Simulation summary

CaCuAuSn2 [Cm, No. 8] was studied in SOGGA, where its DOS within ~0.4 eV of E_F equals 0.381 states/eV per atom. GaAl2N3 [Amm2, No. 38] was studied in PET-MAD-S 1.6 (machine-learned potential), where its volume equals 10 Å³ per atom. Nb2Sn [P63/mmc, No. 194] was studied in RPA@r2SCAN (remark: doubtful: it includes the strain energy of another functional's geometry), where its formation energy per atom equals -0.1 eV/atom. Ag2Zn5Al [Pbam, No. 55] was studied in DFT (r2SCAN), where its a equals 5.654 Å, its unit cell dimension b equals 10.90 Å, its lattice parameter c equals 3.933 Å, its density equals 7.807 g/cm3, its mean nearest-neighbor separation equals 2.718 Å and its shortest center-to-vertex distance in the Zn coordination polyhedron equals 2.713 Å.